Calculated properties

iPrOH adsorbed on fluorinated α-Al2O3(0001), with 15.3 bridging F per nm², coverage 0.73 per nm², intact / r2SCAN+rVV10 / deformation energy of the surface 0.03 eV / deformation energy of the adsorbate 0.00 eV / interaction energy of the deformed adsorbate and surface -0.37 eV / nonlocal dispersion term of the adsorption energy -0.22 eV